## MnFe5Co (Cm)
DFT (PBE) results
formation energy: 0.03 eV/atom